| Formula | Symmetry | Case | Theory | Average DOS within approximately ±0.2 eV of the Fermi level [states/eV per atom] |
|---|---|---|---|---|
| intermetallic Hf4MoPd | P4/mmm | keeping the Ti4MoPd lattice | r2SCAN+SOC | 0.880 |
| CuAg2GeS4 | I-4 | keeping the Ag2CuSiS4 lattice | r2SCAN meta-GGA | 0.700 |